{"formula": "Er-Pd-Be compound Er2Pd6Be", "sg": "No. 225", "xc": "PBEsol, Reuss's bound at 300 K", "PBEsol-calculated K_Reuss at 300 K [GPa]": 143.8}